Simulation summary

SrAg5 (P6/mmm), on the lattice of SrMg5 by HISS -> lowest zone-center optical phonon frequency (negative if imaginary) 31.94 cm^-1
B2 ruthenium monoaluminide (Pm-3m), -4.5% uniaxial strain along [111] by rev-vdW-DF2 -> lowest zone-center optical phonon frequency (negative if imaginary) 293.0 cm^-1
Sc2MgO4 (R3m) by rigid-ion Morse (force field) -> lowest zone-center optical phonon frequency (negative if imaginary) 125.3 cm^-1
GeTiO4 (Cc), -1% biaxial strain in the (100) plane by SevenNet-0 (machine-learned potential) -> lowest zone-center optical phonon frequency (negative if imaginary) 24.26 cm^-1
Sn4SSe3 (R-3m) by r2SCAN meta-GGA -> lowest zone-center optical phonon frequency (negative if imaginary) -58.41 cm^-1
NbRuCo2 (P4/mmm) by HSE06 hybrid DFT -> lowest zone-center optical phonon frequency (negative if imaginary) 178.8 cm^-1
ScCo4Au (F-43m) by SevenNet-0 (machine-learned potential) -> lowest zone-center optical phonon frequency (negative if imaginary) 77.96 cm^-1
orthorhombic CZSiS by DFT (PBEsol) -> lowest zone-center optical phonon frequency (negative if imaginary) 63.34 cm^-1, one-third of the trace of the high-frequency dielectric tensor 7.692, n∞ (orientational average) 2.773
MoCo8 (I4/mmm) by r2SCAN meta-GGA -> lowest zone-center optical phonon frequency (negative if imaginary) 154.2 cm^-1
AgCu2AsTe4 (I-42m), +1.6% biaxial strain in the (001) plane, other dimensions held by DFT (PBEsol) -> lowest zone-center optical phonon frequency (negative if imaginary) 40.08 cm^-1
Na2CdTe2 (P3m1) by PET-OMAD-S (machine-learned potential) -> lowest zone-center optical phonon frequency (negative if imaginary) 51.06 cm^-1
LaH2Br (R-3m) by DFT-LDA -> lowest zone-center optical phonon frequency (negative if imaginary) 41.57 cm^-1